Computed values

r2SCAN on r2SCAN+rVV10 geometries run on amorphous HfO2 with 6.7 OH per nm², In atom (bonded to 3 C, and to O of the surface) of intact adsorbed InMe3, coverage 0.84 per nm² (remark: one small patch, and a learned potential made the glass) finished: net Bader charge of the indium atom in the ground state = 1.26 e, atoms-in-molecules (AIM) charge on In with the core vacancy present and its charge counted = 1.62 e, change in adsorbate Bader electron population from the ground state to the core-hole state (overestimates electron transfer) = 0.14
HSE06 on r2SCAN geometries run on amorphous In-Ga-Zn-O (In:Ga:Zn = 2:1:3), O atom (bonded to 3 In and 1 Ga; 3.55 Å from the defect) at an O vacancy holding two H (charge +2; as one H on metal and a hydroxyl; the missing O was bonded to 1 In and 2 Zn; nearest metals Zn at 1.9 Å, In at 2.2 Å, Zn at 2.4 Å, In at 3.1 Å and Zn at 3.6 Å) (remark: such values missed their lab check; a learned potential made the glass) finished: C_Q(¹⁷O) = -3.45 MHz
ωB97M-V/C-PCM//B3LYP-D4 run on Si–O bond cleavage in Si(OSiH3)(OH)2-OSiH3 (SiO2 cluster model) by HF with acetic acid in aqueous solution, 3 extra explicit H2O, [preassociated etchant] = 1 M, associative mechanism (remark: this method missed its lab check) finished: ΔG‡ at 25 °C (maximum rise in G from the reactants or any prior minimum) = 64.1 kJ mol⁻¹, log10(k_Eyring/s⁻¹) per bond at 25 °C with 1 mol/L pre-associated etchant = 1.6
HSE06 run on Pb2ZrTiO6 [No. 160], substitutional Si on the O site (SiO), Wyckoff position 9b, coordinated by 1 Ti and 1 Zr at 2.05 Å on average finished: shortest Si–O bond length, q = +4 = 1.68 Å, off-centre displacement of the Si atom at charge +4 = 1.97 Å, shortest Si–O bond length, q = +2 = 1.68 Å, off-centre displacement of the Si atom at charge +2 = 1.36 Å, shortest Si–Ti bond length, q = -2 = 2.35 Å, off-centre displacement of the Si atom at charge -2 = 0.29 Å
LAK on r2SCAN geometries run on amorphous In-Ga-Zn-O (In:Ga:Zn = 3:1:2), Zn atom (bonded to 4 O; 3.20 Å from the defect) at interstitial H (charge -1; as H on metal; nearest metals Zn at 1.7 Å, In at 1.9 Å, In at 2.8 Å, Zn at 3.0 Å and Zn at 3.2 Å) (remark: such values missed their lab check; a learned potential made the glass; usually not the lowest form at this charge; includes a lasting rearrangement of the glass; the sign means little, as η is near 1) finished: C_Q(⁶⁷Zn) = 15.2 MHz
PBEsol run on Cu at the Mo(110)/bcc Ta(110) coincidence interface, 0.63 nm² of interface per solute atom, supercell with 9:8 surface cells, rotation angle 19.5°, in-plane strains in Ta of 1.1% and 1.1% (remark: the same calculation in r2SCAN missed its lab check; an idealized interface, with no sites tried inside the Ta; an atom of the conductor has entered the other material) finished: solute-induced change in the work of separation per solute atom in the Rice-Wang model, solute on the Mo side after fracture (negative = embrittling) = -1.09 eV
r2SCAN ΔSCF on r2SCAN+rVV10 geometries run on bare a-InGaZnO4, surface Zn atom (bonded to 3 O, and to O of the adsorbate; 1.6 Å below the adsorbate-free surface's top heavy atom) beside reacted HCOOH (split into CHO2 (on In and Zn) and H (on O)), 0.86 nm⁻² coverage (remark: its lab check passed, but had no case like this; one small patch, and a learned potential made the glass; other products may be lower) finished: Zn 2p3/2 CLS relative to the substrate component = 0.48 eV, Zn 2p3/2 BE shift from the substrate line (initial-state part only) = 0.22 eV, ΔBE_final(Zn 2p3/2) vs. substrate peak = 0.26 eV
HSE06 run on wurtzite CdS [No. 186], substitutional Si on the Cd site (SiCd) finished: shortest Si–S bond length, q = +2 = 2.17 Å, off-centre displacement of the Si atom at charge +2 = 0.01 Å
ωB97M-V//r2SCAN+rVV10 run on LaF3(0001) facet, ligand transfer F* + AlCl(CH3)2 → CH3* + AlFCl(CH3), which hands CH3 to a top La atom (originally bonded to 9 F), in-plane supercell area: 1.33 nm2 (remark: r2SCAN+rVV10 missed its lab check on barriers; a higher saddle may lie on the way; a lower path may exist) finished: intrinsic barrier from the adsorbed state = 2.26 eV, transition-state energy vs. reactants at infinite separation = 0.34 eV, barrier for the reverse step, starting from an intermediate = 0.21 eV, highest overall barrier between any state and a later state, with the desorption step counted = 2.96 eV
ωB97M-V/SMD//B3LYP-D4 with no outer waters run on aqueous conversion of [Si(C4H3O6)(OH)3]²⁻ (trigonal bipyramidal, singlet, ligand bound by 1 alcohol O and 1 carboxyl O, protonated at alcohol O) to [Si(C4H3O6)(OH)3]²⁻ (tetrahedral, singlet, ligand bound by 1 alcohol O, protonated at alcohol O), ligand, in any protonation state: L-tartrate (remark: not checked against measurements) finished: standard free energy change ΔG° at 25 °C = 12.9 kJ mol⁻¹
r2SCAN ΔSCF on r2SCAN+rVV10 geometries run on gaseous triethylarsine (AsEt3), As atom (bonded to 3 C), isolated molecule (remark: its lab check passed, but lacked some of these elements) finished: As 3d5/2 chemical shift referenced to the arsenic atom bonded to 3 H in the free AsH3 molecule = -1.72 eV, As 3d5/2 CLS in the initial-state approximation, relative to As bonded to 3 H in an isolated AsH3 molecule = -0.75 eV, As 3d5/2 BE shift due to final-state effects, referenced to As with 3 bonded H neighbors in AsH3 vapor = -0.97 eV
PBEsol run on Al [No. 225], B step edge (close-packed, triangular microfacet) on the (111) face, vicinal (221), 8.2 Å terraces, step height 1 ML, no reconstruction, Al site with CN = 7 for r_cut = 3.41 Å finished: z − z_bulk (z along the outward normal of the vicinal surface) = -0.08 Å, average bond length change relative to bulk = -1.2 %
r2SCAN + T-matrix and Boltzmann transport run on C [No. 227], N interstitial (N_i), defect charge +1, concentration 1e20 cm⁻³, carrier-phonon scattering not included (remark: this method missed its lab check on dopants that give free carriers) finished: mean phonon-defect scattering rate at 4 THz (force-constant perturbation only) = 2.8 ns⁻¹, mean phonon-defect scattering rate at 6 THz (force-constant perturbation only) = 23 ns⁻¹, mean phonon-defect scattering rate at 8 THz (force-constant perturbation only) = 160 ns⁻¹, mean phonon-defect scattering rate at 12 THz (force-constant perturbation only) = 220 ns⁻¹, mean phonon-defect scattering rate at 16 THz (force-constant perturbation only) = 140 ns⁻¹, mean phonon-defect scattering rate at 24 THz (force-constant perturbation only) = 100 ns⁻¹
HSE06 ΔSCF on r2SCAN+rVV10 geometries run on clean (100) surface of silicon with p(2×2) ordering of buckled dimers, O atom (bonded to C; O-C 1.18 Å) of intact adsorbed Co(CO)3(NO), 0.85 nm⁻² coverage (remark: its lab check passed, but had no case like this; less sure, as electrons probably drifted into a level that the hole pulls down) finished: O 1s XPS binding energy referred to the vacuum level of the surface before adsorption and calibrated to a single measured peak = 536.76 eV
r²SCAN run on amorphous In-Ga-Zn-O (In:Ga:Zn = 2:1:1), O atom (bonded to 2 In, 1 Ga and 1 Zn at 1.85 to 2.41 Å), non-defective cell, melt-quench realization 3 (remark: such values missed their lab check; a learned potential made the glass) finished: C_Q(¹⁷O) = -2.99 MHz, quadrupolar asymmetry parameter ηQ = 0.68
LC-ωPBE-D3(BJ)/SMD//B3LYP-D4 run on wet-etch step in which aqueous OH⁻ breaks the Si-Ge bond of the SiGe cluster model Si(GeH3)2F-GeH3, 3 extra explicit H2O, [etchant] = 1 M, associative pathway (remark: this method missed its lab check; ωB97M-V's barriers for Ge and SiGe are far above those from measured etch rates) finished: ΔG‡ at 25 °C (maximum rise in G from the reactants or any prior minimum) = 37.3 kJ mol⁻¹, log10 of the reaction rate per bond in 1/s from the Eyring equation at 25 °C with 1 M etchant = 6.3
HISS run on H_i defect in amorphous In-Zn oxide, cation ratio In:Zn = 1:1, 162-atom cell, configuration 2 (remark: a learned potential made the glass; the activation energy is too high, to judge by measurements) finished: activation energy for long-range migration out of the deepest trap site, charge +1 = 1.43 eV
r2SCAN+rVV10 run on low-cristobalite SiO2(101) with 4.9 single silanol groups per square nanometre, reaction O-H* + Zr(NEtMe)4 → O-Zr(NEtMe)3* + HNEtMe (first ligand exchange), 1.63 nm² simulation cell (remark: this method missed its lab check on barriers; no saddle was found; other bonds change too) finished: energetic span δE, max(Ej − Ei) with state j after state i, desorption included = 0.31 eV
ωB97M-V//ωB97X-D3(BJ) run on MoH2 + F channel of gas-phase MoH2F dissociation (remark: not checked against measurements) finished: ΔE_diss(0 K) = 5.24 eV
LAK on r2SCAN geometries run on amorphous ternary oxide containing gallium and zinc in a mole ratio of 1 to 2, O atom (bonded to 1 Ga and 2 Zn at 1.80 to 1.93 Å), non-defective cell, melt-quench realization 1 (remark: such values missed their lab check; a learned potential made the glass) finished: C_Q(¹⁷O) = 4.82 MHz
HSE06 run on SiO2/Si(111) interface, Si dangling bond (backed by three Si, a centre of the Pb family) near the interface, 0.9 Å on the silicon side of interface no. 2 (remark: one site in one model; this method failed its lab check) finished: effective correlation energy U for defect charge q = 0 = 0.85 eV
scalar-relativistic PBE0 run on neutral Sn atom interacting with a second neutral Sn atom in vacuum, most stable electronic state found, E = 0 for the dissociated atoms (remark: not checked against measurements) finished: pair interaction energy at an interatomic distance of 2.4 Å = -1.818 eV
r²SCAN run on Ta [Im-3m], W migration by the vacancy mechanism, path: the lowest for long-range travel, on Ta's site, paired with a vacancy of Ta finished: activation energy for migration = 1.57 eV
harmonic transition-state theory on rev-vdW-DF2 run on the reaction CHCHC* → CHCC* + H* on Sc/Si-terminated ScSi(010) (axes c < a < b) (remark: this method missed its lab check on barriers) finished: decadic logarithm of the forward rate coefficient in s⁻¹ at 200 °C = -2.2, decadic logarithm of the forward rate coefficient in s⁻¹ at 300 °C = 0.5, decadic logarithm of the forward rate coefficient in s⁻¹ at 400 °C = 2.5